DFT results

Formula, Space group, Case, Functional, Remark, Result
Ta₂MgN₄, "Cmcm, orthorhombic", -, HSE06 hybrid DFT, without LO-TO splitting, ω_max(Γ) 891 cm⁻¹
AlCu₂La₂, "C2/c, monoclinic", -, r2SCAN meta-GGA, -, volume 22.6 A^3/atom
Al₃PtY₄, "Pmm2, orthorhombic", -, "r2SCAN, with independent particles", -, 365 nm k value of the film 1.75; real part of the film's complex refractive index at 365 nm 2.21
GeTe₂, "P2₁/c, monoclinic", "temperature: 900, bands: hse06, carriers: holes, doping: 19", r2SCAN's bands fitted to HSE06's (with spin-orbit coupling), -, "band-gap energy of the bands employed, from HSE06 with spin-orbit coupling (SOC) 0.36 eV"
Sn₄Ni₄Ca₃, "I4̄3m, cubic", -, r2SCAN meta-GGA, -, maximum local magnetic moment 0.29 μB; saturation magnetization 0.07 T; modulus of the electron spin polarization P(E_F) 22 %; energy of the lowest non-ferromagnetic order relative to the ferromagnetic state 4 meV per magnetic atom
Co₂Si₃, "P4̄c2, tetragonal", -, r2SCAN meta-GGA, -, middle principal plasma frequency normalised by the highest 1; solar absorptance of a flat surface 50 %; visible light transmittance of a film 10 nm thick 28 %; plasmonic figure of merit −ε′/ε″ at 633 nm 0.00; 633 nm reflectivity 47 %; ΔR between polarizations at 633 nm 1 points
Pd₅La, "P6/mmm, hexagonal", -, r2SCAN with the coupling to phonons, -, Sommerfeld constant from r2SCAN with any spin-orbit coupling correction included 28.11 mJ/(mol K²)
Ru₄U₃P₄, "Immm, orthorhombic", -, r2SCAN meta-GGA, -, density ρ 11.69 g/cc; energy relative to competing phases 49 meV/atom; crystal binding energy relative to isolated atoms 5.92 eV per atom; N(E_F) 0.74 per eV per atom